Computed values

When the vacancy-In pair (V<sub>Nb</sub>–In<sub>Nb</sub>) in Nb [Im-3m] (in the lowest form on its migration path) is calculated with RPBE (remark: a rival form or path lies close; the same calculation in PBEsol missed its lab check), the relaxation volume is -4.1 Å^3.

We ran DFT (r2SCAN) on an O atom (bonded to 2 Ga and 1 Zn; 3.01 Å from the defect) at an O vacancy (charge +2; the missing O was bonded to 2 Ga and 1 Zn; nearest metals Zn at 1.9 Å, Ga at 2.5 Å, Ga at 2.8 Å, Ga at 2.8 Å and Ga at 3.2 Å) in amorphous gallium-zinc oxide (2:1 Ga:Zn) (remark: not checked against measurements; a learned potential made the glass; without the cell's charged background, about 0.2 eV higher per unit of positive charge; with the core hole its sign may differ) and found that its initial-state O 1s core-level shift (CLS) from the mean O binding energy in the defect-free film is 0.42 eV and its O 1s BE shift (initial state only, same atom, defective minus pristine) is 0.31 eV.

When solid C16H41N3Si3 (SMILES CC(C)N=C(N(C(C)C)[Si](C)(C)C)N([Si](C)(C)C)[Si](C)(C)C) (molecular crystal, space group P-1, 2 formula units per primitive cell) is calculated with rev-vdW-DF2, the lowest optic mode frequency at the Brillouin-zone centre is 24 cm⁻¹.

When Cl on C's site next to Ga on Si's site in 4H-SiC [P63mc] (4H polytype, charge -1, spin 1/2, on the hexagonal site of C and the hexagonal site of Si, about C1 symmetry, nucleus: Si with 3 C at 1.83 to 1.84 Å, 1 Cl at 2.45 Å and 3 Si at 2.63 to 2.64 Å, with the most spin) is calculated with hybrid DFT (HSE06) (remark: the isotropic part lacks core polarization), the eigenvalue of A(²⁹Si) closest to zero is -63.7 MHz, the ²⁹Si hyperfine parameter A<sub>2</sub> (principal values ordered by magnitude) is -63.8 MHz and the ²⁹Si HF tensor principal value A<sub>ii</sub> (largest in magnitude) is -194 MHz.